DFT results

At the r2SCAN+rVV10 level, ordered TiTa0.5Nb0.5Si4 (Cm) (+1% uniaxial strain along [001]) shows an electronic DOS in a window of about ±0.4 eV centered on the Fermi energy of 0.372 states/eV per atom.

At the r2SCAN level, Cd2NiH4 (Cmmm) shows an electronic DOS in a window of about ±0.4 eV centered on the Fermi energy of 0.098 states/eV per atom.

At the PBEsol level, Cr2CN (R-3m) (spins alternating (11-20) planes) shows an electronic DOS in a window of about ±0.4 eV centered on the Fermi energy of 0.894 states/eV per atom, a maximum local spin moment of 1.306 μ_B and a ΔE vs. ferromagnetic start of 11.83 meV per Cr atom.

At the PBE level, Co3NiSi8 (Cmmm) (at 16 GPa) shows an electronic DOS in a window of about ±0.4 eV centered on the Fermi energy of 0.253 states/eV per atom.

According to WC, HfTi2TaSi8 (Pm) has an electronic DOS in a window of about ±0.4 eV centered on the Fermi energy of 0.382 states/eV per atom.

At the PBE level, AuNi2 (I4/mmm) (no spin) (remark: doubtful) shows an electronic DOS in a window of about ±0.4 eV centered on the Fermi energy of 1.532 states/eV per atom.

According to TPSS, Nb2MoReS8 (Pmm2) (-0.8% uniaxial strain along [100]) has an electronic DOS in a window of about ±0.4 eV centered on the Fermi energy of 0.243 states/eV per atom.

According to r2SCAN, HfWTi2O8 (Cm) (+4.5% uniaxial strain along [010]) has an electronic DOS in a window of about ±0.4 eV centered on the Fermi energy of 0.286 states/eV per atom, an energy relative to the unstrained structure of 23.74 meV atom⁻¹ and a uniaxial stress (+ tensile, − compressive) of 12.99 GPa.

At the PBE level, PdCo (P-3m1) (-3% biaxial strain in the (0001) plane) (remark: not the ground state; doubtful: the average over energy may be far from the value at the Fermi level itself, and can even change the other way) shows an electronic DOS in a window of about ±0.4 eV centered on the Fermi energy of 1.014 states/eV per atom.

According to rev-vdW-DF2, Ta5VN6 (P-6) (+0.5% uniaxial strain along [1-100]) has an electronic DOS in a window of about ±0.4 eV centered on the Fermi energy of 0.176 states/eV per atom.

At the PBE level, Si2CGe (P3m1) shows an electronic DOS in a window of about ±0.4 eV centered on the Fermi energy of 0.179 states/eV per atom.

According to LDA, ordered VS1.5Se0.5 (P-3m1) has an electronic DOS in a window of about ±0.4 eV centered on the Fermi energy of 0.656 states/eV per atom, a spin polarisation near the Fermi level of -8.33 % and a maximum local spin moment of 0.611 μ_B.

At the PBE level, LiZnC12 (P6/mmm) (+0.8% biaxial strain in the (11-20) plane) shows an electronic DOS in a window of about ±0.4 eV centered on the Fermi energy of 0.134 states/eV per atom, an energy relative to the unstrained structure of 1.551 meV atom⁻¹ and an average in-plane stress (tensile positive) of 2.260 GPa.

At the r2SCAN level, ordered Hf0.4Zr0.6Se2 (R-3m) shows an electronic DOS in a window of about ±0.4 eV centered on the Fermi energy of 0.244 states/eV per atom.

According to PBEsol, Pb2SnNb3O9 (P4/mmm) (+1.5% shear strain between [001] and [100]) has an electronic DOS in a window of about ±0.4 eV centered on the Fermi energy of 0.349 states/eV per atom, an energy relative to the unstrained structure of -0.003 meV atom⁻¹ and a shear stress τ of 0.088 GPa.

According to vdW-DF-C09, a sheet of TaS2 has an electronic DOS in a window of about ±0.4 eV centered on the Fermi energy of 0.438 states/eV per atom and a largest normal-mode wavenumber at the simulation cell's Brillouin-zone center of 372.9 cm^-1.